DFT results

Ga3AlP2Sb2 (Cmm2) | HSE06 | computed widest DOS gap near the Fermi level EF 0.957 eV | computed gap between the highest occupied and lowest unoccupied levels 0.957 eV
Hf2CoGe2 (P4/mbm), (100) facet, film thickness 9.3 Å | HSEsol | computed bandgap energy 0.00 eV
SrScCuTe3 (Cmcm), (110) facet, film thickness 12.1 Å | WC | computed bandgap energy 0.72 eV
BaMgPdAl (R3m), (11-20) surface, 11.2 Å film | HSE12s | electronic density of states near the Fermi level (within about 0.2 eV) 0.659 states/eV per atom
Mg2LaAs2, slab model of the (10-11) surface, ≈10-Å-thick layer with the outermost As substituted by Sb, indices in the ordered crystal's lattice basis | PBEsol | avg. NN distance rNN 2.765 Å | height difference Δz between the highest and lowest atoms 9.989 Å | shortest interatomic distance between a substituted site and the remainder of the film 2.750 Å
Ge3Si11 (Cm), neutral silicon vacancy defect (Vac(Si)) (site 2 of 11), Si-rich limit, 28-atom supercell | PET-MAD-S 1.6 (machine-learned potential) | ΔEf 3.94 eV
CoPdNi4 (P4mm) | MACE-MPA-0 (machine-learned potential) | K0 204 GPa
Ta3Mn (P4/mmm), (110) surface, 6.6 Å film | r²SCAN | electron work function 4.67 eV
SrCaPb4Sn2Te8 (I4/mmm) | DD-r²SCANH | computed bandgap energy 1.13 eV
Sc2Pt4AlGe (Amm2), neutral aluminum-on-platinum antisite (Al(Pt)) (next to 2 Al, 1 Ge, 4 Pt and 4 Sc), pure-element reservoirs, 24-atom supercell | SevenNet-0 (machine-learned potential) | ΔEf 0.24 eV
alpha-BiFeO3, substitutional lithium impurity at the bismuth site (Li(Bi)), sublattice concentration 1/8 | PBEsol | cell spin magnetic moment 2 μ_B | largest single-site spin moment (m_max) 3.461 μ_B
YScAg4 (P4/mmm) | optB86b-vdW | computed bandgap energy 0.00 eV
Bi3Sb3Se2Te7 (Cm), substitutional arsenic impurity at the selenium site (As(Se)) (next to 1 Bi and 2 Sb), sublattice concentration 1/6 | MVS | computed widest DOS gap near the Fermi level EF 0.827 eV | computed gap between the highest occupied and lowest unoccupied levels 0.000 eV
SnGe3SeTe3 (Cm), substitutional aluminum impurity at the germanium site (Al(Ge)) (site 3 of 3), sublattice concentration 1/18 | PBEsol | substitutional energy -0.17 eV
LaNiN (P42/mmc), O substituting for N, 1 in 8 | PBEsol | electronic density of states near the Fermi level (within about 0.4 eV) 0.582 states/eV per atom
NbIrCo (Cmcm) | PBEsol | V/N 13.6 Å³ per atom
Fe3Pt4PdNi4 (Pm), neutral carbon interstitial (C(i)), 24 atoms/cell | r²SCAN | electronic density of states near the Fermi level (within about 0.4 eV) 0.661 states/eV per atom | electron spin polarization in an energy window around EF -54.75 % | cell spin magnetic moment 28.55 μ_B | largest single-site spin moment (m_max) 3.450 μ_B
Al3Sc6In2GaN12 (P-1) | r²SCAN+rVV10 | orientationally averaged effective hole mass (harmonic average) 0.708 m_0
InGa6P2As5 (Cm), neutral arsenic-on-gallium antisite (As(Ga)) (site 1 of 6), pure-element reservoirs, 28-atom supercell | PBEsol | ΔEf 2.12 eV
Li4IrO5 (I4/m) | HSE06 | computed bandgap energy 0.00 eV
AlSb (F-43m), substitutional iron impurity at the aluminum site (Fe(Al)), sublattice concentration 1/27 | r²SCAN+rVV10 | computed gap between the highest occupied and lowest unoccupied levels 0.291 eV
Ba2Pt4Ga3Sb (C222), substitutional zinc impurity at the platinum site (Zn(Pt)) (site 1 of 3), sublattice concentration 1/12 | HSE12s | electronic density of states near the Fermi level (within about 0.4 eV) 0.334 states/eV per atom
CuTa2O6 (P-1), (100) facet, film thickness 14.6 Å | r²SCAN+rVV10 (remark: not the ground state) | net magnetic moment μ 0.11 μ_B/atom
Mg2AuAg (Fm-3m), substitutional palladium impurity at the gold site (Pd(Au)), sublattice concentration 1/16 | r²SCAN+D3(BJ) (remark: doubtful) | substitutional energy -0.14 eV
Zn3Al2Si3N8 (Pm), substitutional carbon impurity at the nitrogen site (C(N)) (site 7 of 8), with 6.25% carbon | r²SCAN | electronic density of states near the Fermi level (within about 0.4 eV) 0.077 states/eV per atom
TiCo2Al2, slab model of the (100) surface, thickness ≈ 11 Å, Ge substituted for the outermost Al | PBEsol | avg. NN distance rNN 2.418 Å | height difference Δz between the highest and lowest atoms 10.11 Å | shortest interatomic distance between a substituted site and the remainder of the film 2.439 Å
Ga3AlP3Sb (P3m1), Ge substituting for Ga (site 2 of 6), 1 in 18 | r²SCAN | computed gap between the highest occupied and lowest unoccupied levels 0.000 eV
Mn2SCl2 (C2/m), neutral sulfur vacancy defect (Vac(S)), 30 atoms/cell | rVV10 | cell spin magnetic moment 0.000 μ_B | largest single-site spin moment (m_max) 4.316 μ_B
LiSnBr3, neutral lithium vacancy defect (Vac(Li)) in a sheet, 20 atoms/cell | HSE06 (remark: doubtful) | conduction band minimum below the vacuum level 5.82 eV
LaCu2Sb2S2O4 (Fmmm), substitutional manganese impurity at the copper site (Mn(Cu)), sublattice concentration 1/6 | r²SCAN+rVV10 | electronic density of states near the Fermi level (within about 0.4 eV) 0.265 states/eV per atom | electron spin polarization in an energy window around EF 41.04 % | cell spin magnetic moment 3.066 μ_B | largest single-site spin moment (m_max) 3.831 μ_B
V5Al2C3 (R-3m), neutral V vacancy (site 3 of 3), 40-atom cell, from the pure elements | HSE06 (remark: doubtful: it includes the strain energy of another functional's geometry) | ΔEf 3.44 eV
InSn (P-6m2), substitutional lead impurity at the indium site (Pb(In)), sublattice concentration 1/18 | r²SCAN | average bond length at the dopant site (12 nearest neighbors) 3.407 Å | relative change in volume per atom 0.598 %